Calculated properties

compound & space group & case & method & result \\
\hline
ordered Mg0.25Cd0.75Se0.25Te0.75 & P3m1 & +1.5% strain applied along the [11-20] axis & rMS-RPBEl & average volume per atom 34.2 Å³/atom \\
Cu3SbS4 & P-43m & lattice parameters set to Cu3AsS4 values & DFT-LDA & near-Fermi-level density of states (DOS, window half-width ≈ 0.2 eV) 0.204 states/eV per atom \\